Crystal; Space group; Case; Theory; Remark; Result
oxygen interstitial (O_i) in amorphous Ga₂O₃; -; at a site where it rests at charge 0 as a peroxide ion, with O bonded to Ga at 1.97 Å, Ga at 1.98 Å, and O bonded to Ga at 1.94 Å, Ga at 1.95 Å; DFT (r2SCAN); "a learned potential made the glass; not checked against measurements, and a related check on crystals missed; one site in one model"; charge-state transition level (0/−2) referenced to the VBM 1.01 eV
H on Te's site in free-standing monolayer 2H-MoTe2; -; -; hybrid DFT (HSE06); such values missed their lab check; "charge-state transition level (+1/0) referenced to the VBM 0.34 eV; charge-state transition level (+1/0) under the CBM 1.23 eV; vacuum-referenced (+1/0) charge transition level -4.88 eV; charge-state transition level (0/−1) referenced to the VBM 1.02 eV; charge-state transition level (0/−1) under the CBM 0.54 eV; vacuum-referenced (0/-1) charge transition level -4.19 eV"
Zn2SnO4; P4122; Sr on Sn's site; DD-RSH-CAM; the host's gap may be too wide; "charge-state transition level (0/−1) referenced to the VBM 2.22 eV; charge-state transition level (0/−1) under the CBM 2.56 eV; charge-state transition level (−1/−2) referenced to the VBM 2.72 eV; charge-state transition level (−1/−2) under the CBM 2.06 eV"
Ru_i in amorphous TiO₂; -; mean over cells' lowest sites; DFT (r2SCAN); "not checked against measurements; a learned potential made the glass"; "charge-state transition level (+4/+3) referenced to the VBM 1.55 eV; charge-state transition level (+3/+2) referenced to the VBM 1.96 eV"
hafnon (HfSiO₄); -; In-on-Hf substitution (In_{Hf}); DD-RSH-CAM; "a lower state may be missing; a charge may not be stable; this method missed its lab check"; "charge-state transition level (0/−1) referenced to the VBM 1.65 eV; charge-state transition level (0/−1) under the CBM 7.22 eV"
zincblende SiGe; F4̄3m; vacancy-Ga pair (V_{Si}–Ga_{Si}), an ordered alloy, net spin 1 μB at charge -2 and 0 μB at charge -3; DFT (r2SCAN); "the same atoms are lower as another defect; the pair isn't bound at some charges; one charge would lose its carrier to a band; this method missed its lab check"; "charge-state transition level (−2/−3) referenced to the VBM 0.86 eV; charge-state transition level (−2/−3) under the CBM -0.08 eV"
Si₂N₂O; Cmc2₁; O-F pair (O_{N}–F_{O}), in its lowest form at each charge; hybrid DFT (HSE06); "the pair may not be bound; its two charges lie on unlike sites or axes; not checked against measurements"; "charge-state transition level (+2/0) referenced to the VBM 2.58 eV; pressure coefficient of the (+2/0) charge transition level with respect to the valence band edge 6 meV/GPa; pressure coefficient of the depth of the (+2/0) charge transition level below the conduction band edge 52 meV/GPa"
Al_i in amorphous LaAlO₃; -; mean over cells' lowest sites; DD-PBE0 on r2SCAN geometries; "not checked against measurements; a learned potential made the glass; a charge between them is left out, as it didn't stay on the guest"; charge-state transition level (+3/+1) referenced to the VBM 4.89 eV
InGaZnO4; P2/m; P on O's site, with its cations ordered, on the O site with 3 In + 1 Zn neighbours at a mean 2.12 Å, net spin 0 μB at charge +7 and 1 μB at charge +6, in a metastable form at charge +7; DD-r2SCAN; "it has rearranged away from the named sites; one charge is never the lowest (negative U); an unsure charge correction"; "charge-state transition level (+7/+6) referenced to the VBM 1.16 eV; charge-state transition level (+7/+6) under the CBM 2.92 eV"
GaAl7N8; Cm; interstitial Mg, an ordered alloy; DD-RSH-CAM; "a lower state may be missing; the carriers may be the host's own; this method missed its lab check"; "charge-state transition level (+2/0) referenced to the VBM 5.01 eV; charge-state transition level (+2/0) under the CBM 0.98 eV"
4H-SiC; -; Sr-on-C substitution (Sr_{C}), on the 2a site with 4 Si neighbours at a mean 1.89 Å; DD-RSH-CAM; "a charge may not be stable; an unsure finite-size correction"; "charge-state transition level (+5/+4) referenced to the VBM 0.09 eV; charge-state transition level (+5/+4) under the CBM 3.24 eV"
Hf_W–H_ad complex in free-standing monolayer 2H-WSe₂; -; -; r2SCAN+rVV10 + SOC; "the same atoms are lower as another defect; such values missed their lab check"; "charge-state transition level (0/−1) referenced to the VBM 0.43 eV; charge-state transition level (0/−1) under the CBM 0.99 eV; vacuum-referenced (0/-1) charge transition level -4.66 eV"
zinc-blende CdTe; F-43m; vanadium (V, which isn't a vacancy) on Cd's site; DD-RSH-CAM; "spin-orbit coupling matters here, and is left out; less sure for a partly filled d or f shell; this method missed its lab check"; "charge-state transition level (+1/0) referenced to the VBM 0.45 eV; charge-state transition level (+1/0) under the CBM 1.51 eV"
beta-Si3N4; P63/m; Si on N's site next to a vacancy of N, on the N site with 3 Si neighbours at a mean 1.73 Å and the N site with 3 Si neighbours at a mean 1.74 Å, net spin 0 μB at charge +2 and 1 μB at charge +1, in a metastable form at charge +1; DD-r2SCAN; -; "charge-state transition level (+2/+1) referenced to the VBM 3.33 eV; charge-state transition level (+2/+1) under the CBM 3.62 eV"
alpha-GeTe; R3m; Hf-on-Ge substitution (Hf_{Ge}); DD-RSH-CAM + a hydrogenic model with r2SCAN's band mass; "spin-orbit coupling matters here, and is left out; less sure for a partly filled d or f shell; this method missed its lab check"; "charge-state transition level (+2/+1) referenced to the VBM 0.55 eV; charge-state transition level (+2/+1) under the CBM 0.00 eV; charge-state transition level (+1/0) referenced to the VBM 0.55 eV; charge-state transition level (+1/0) under the CBM 0.00 eV"
2H-WS₂; P6₃/mmc; La-on-W substitution (La_{W}); r2SCAN+rVV10 with HSE06 band edges; "not converged with the cell's size; less sure for a partly filled d or f shell; a charge may not be stable; this method missed its lab check"; "charge-state transition level (−2/−3) referenced to the VBM 1.46 eV; charge-state transition level (−2/−3) under the CBM 0.12 eV"
baddeleyite-type HfO₂; -; Na-on-Hf substitution (Na_{Hf}), net spin 0 μB at charge -1 and 1 μB at charge -2; DFT (r2SCAN); "one charge is never the lowest (negative U); this method missed its lab check"; "charge-state transition level (−1/−2) referenced to the VBM 0.72 eV; charge-state transition level (−1/−2) under the CBM 3.86 eV"
GeSi₃; P4̄m2; Mn-on-Ge substitution (Mn_{Ge}), an ordered alloy; DD-RSH-CAM; "less sure for a partly filled d or f shell; a charge may not be stable; this method missed its lab check"; "charge-state transition level (+1/0) referenced to the VBM 0.05 eV; charge-state transition level (+1/0) under the CBM 0.84 eV"
ordered In0.125Al0.875N; Cm; bismuth-on-aluminum substitution, an ordered alloy, on the 2a site with 4 N neighbours at a mean 1.91 Å; r2SCAN with HSE06 band edges; "spin-orbit coupling matters here, and is left out; the host's gap may be too narrow"; "charge-state transition level (+2/+1) referenced to the VBM 1.48 eV; charge-state transition level (+2/+1) under the CBM 3.05 eV; charge-state transition level (+1/0) referenced to the VBM 2.27 eV; charge-state transition level (+1/0) under the CBM 2.27 eV"
alpha-Al2O3; R-3c; Pd on Al's site, net spin 1 μB at charge 0 and 2 μB at charge -1; DFT (r2SCAN); this method missed its lab check; "charge-state transition level (0/−1) referenced to the VBM 2.98 eV; charge-state transition level (0/−1) under the CBM 4.17 eV"
Zr-for-Mo substitution in a freestanding 2H-phase MoSe₂ monolayer; -; -; r2SCAN+rVV10 + SOC; such values missed their lab check; "charge-state transition level (+1/0) referenced to the VBM -0.25 eV; charge-state transition level (+1/0) under the CBM 1.71 eV; vacuum-referenced (+1/0) charge transition level -5.73 eV; charge-state transition level (0/−1) referenced to the VBM 0.52 eV; charge-state transition level (0/−1) under the CBM 0.95 eV; vacuum-referenced (0/-1) charge transition level -4.96 eV"
w-AlN; -; Ge-on-N substitution (Ge_{N}), in its lowest form at each charge; DFT (r2SCAN); not checked against measurements; "charge-state transition level (0/−1) referenced to the VBM 2.43 eV; pressure coefficient of the (0/-1) charge transition level with respect to the valence band edge 9 meV/GPa; pressure coefficient of the depth of the (0/-1) charge transition level below the conduction band edge 33 meV/GPa"
cubic Y₂O₃; Ia3̄; Al-on-Y substitution (Al_{Y}), in its lowest form at each charge; hybrid DFT (HSE06); not checked against measurements; "charge-state transition level (0/−1) referenced to the VBM 5.33 eV; pressure coefficient of the (0/-1) charge transition level with respect to the valence band edge 21 meV/GPa; pressure coefficient of the depth of the (0/-1) charge transition level below the conduction band edge 8 meV/GPa"
ZB InP; -; I-on-P substitution (I_{P}); HSE06 + a hydrogenic model with r2SCAN's band mass; -; "charge-state transition level (+2/+1) referenced to the VBM 1.38 eV; charge-state transition level (+2/+1) under the CBM 0.03 eV; charge-state transition level (+1/0) referenced to the VBM 1.42 eV; charge-state transition level (+1/0) under the CBM 0.00 eV"